[HSE06 ΔSCF on r2SCAN+rVV10 geometries] monoclinic ZrO2(-111) hydroxylated to 4.5 bridged OH groups/nm², Zr atom (in C7H11NZr; bonded to N and 5 C, and to 3 O of the surface) of the adsorbed product of the step O-H* + O-Zr(C5H5)(NMe2)2* → (O)2Zr(C5H5)(NMe2)* + HNMe2 (earlier: ZrCp(NMe2)3 binds at O-H and loses NMe2 as HNMe2), coverage 0.75 per nm² (remark: not checked against measurements; the product may have lower forms; less sure for a transition metal in a compound): Zr 3d5/2 core-level binding-energy shift relative to Zr bonded to 3 N and 5 C in gaseous ZrCp(NMe2)3 = 0.12 eV